Simulation summary

Sc2TaNbSe6 in R3, biaxially strained by +1% in the (0001) plane
functional: GGA-PBE
lattice constant a: 6.384 Å
cell length c: 19.43 Å
mass density: 6.086 g/cm³
average distance from each atom to its closest neighbor: 2.661 Å
min. Ta–1NN distance: 2.651 Å
d_max from Ta to its first coordination shell: 2.652 Å

PdCo2Ni in P21/m
functional: GGA-PBEsol
lattice constant a: 5.093 Å
lattice parameter b: 2.569 Å
cell length c: 7.063 Å
mass density: 10.17 g/cm³
average distance from each atom to its closest neighbor: 2.443 Å
angle β between the conventional lattice vectors a and c: 90.53 °

GeSi7 in P-43m, [111] axis strained uniaxially by -1%
functional: GGA-PBE
lattice constant a: 5.487 Å
mass density: 2.707 g/cm³
average distance from each atom to its closest neighbor: 2.364 Å
min. Ge–1NN distance: 2.395 Å
d_max from Ge to its first coordination shell: 2.407 Å
⟨ε_⊥⟩: 0.173 %

wurtzite GaN in P63mc, +0.75% biaxial strain in the (0001) plane
functional: GGA-PBEsol
lattice constant a: 3.205 Å
cell length c: 5.165 Å
mass density: 6.051 g/cm³
average distance from each atom to its closest neighbor: 1.954 Å
min. Ga–1NN distance: 1.954 Å
d_max from Ga to its first coordination shell: 1.955 Å
measured: unstrained GaN (P63mc): density = 6.087 g/cm³; unstrained GaN (hexagonal, P63mc): a = 3.18, c = 5.166 Å

wurtzite ZnS in P63mc, -2% biaxial strain in the (0001) plane
functional: GGA-PBE
lattice constant a: 3.769 Å
cell length c: 6.382 Å
mass density: 4.121 g/cm³
average distance from each atom to its closest neighbor: 2.332 Å
min. S–1NN distance: 2.332 Å
d_max from S to its first coordination shell: 2.352 Å
measured: unstrained ZnS (hexagonal, P63mc): a = 3.814, c = 6.258 Å; unstrained ZnS (wurtzite 2H, P63mc): density = 4.09 g/cm³ (X-ray density)

Ti2Nb2Co5Ni in P4/mmm
functional: GGA-PBE
lattice constant a: 3.049 Å
cell length c: 14.24 Å
mass density: 7.965 g/cm³
average distance from each atom to its closest neighbor: 2.556 Å

Mn3Ta4O12F2 in R-3m
functional: PBE+U
lattice constant a: 7.391 Å
cell length c: 17.85 Å

TiNbC2 in P4/mmm, pressurized to 3 GPa
functional: GGA-PBE
lattice constant a: 3.113 Å
cell length c: 4.394 Å
mass density: 6.426 g/cm³
average distance from each atom to its closest neighbor: 2.197 Å
min. Nb–1NN distance: 2.197 Å
d_max from Nb to its first coordination shell: 2.201 Å